Simulation summary

| crystal | space group | case | theory | remark | result |
|---|---|---|---|---|---|
| La$_{3}$Ni$_{4}$Ga$_{2}$ | C2/m, monoclinic | - | LDA | - | average DOS within approximately ±0.4 eV of the Fermi level 0.800 states/eV per atom |
| In2AlSb3 | Cm | - | PBEsol | - | formation energy from the elements 0.0 eV atom⁻¹ |
| YTiIr$_{2}$Al | I$\bar{4}$m2, tetragonal | (100) slab, slab thickness = 8.0 Å | r2SCAN+SOC | - | vacuum work function 3.8 eV |
| ordered In$_{0.875}$Ga$_{0.125}$Sb | Pmm2, orthorhombic | neutral point defect V$_{Sb}$ (site 2 of 6), supercell size: 32 atoms, reference: pure elements | SevenNet-0 (machine-learned potential) | - | energy of formation 1.4 eV |
| V$_{2}$Se$_{3}$ | Cm, monoclinic | - | r2SCAN | - | G$_{H}$ 35.92 GPa; modulus of elasticity (Hill average) 90.22 GPa; Poisson's ratio ν$_{H}$ in the Hill approximation 0.256; polycrystalline P-wave velocity 4.297 km s⁻¹; shear sound speed (polycrystalline) 2.461 km s⁻¹; θ$_{D}$^el 305.2 K |
| pyrite-type SiN$_{2}$ | - | - | evGW@r2SCAN | - | calculated widest DOS gap near the Fermi level E$_{F}$ 7.358 eV; calculated HOMO-LUMO gap 7.358 eV |
| silver chromium thiophosphate | P2/c, monoclinic | - | r2SCAN | not the ground state | average electron effective mass 1.49 m0 |
| Al$_{2}$NP | R3m, rhombohedral | neutral point defect V$_{Al}$ (4-fold site), 52-atom simulation cell | r2SCAN+D3(BJ) | - | greatest distance moved by any host atom 0.648 Å |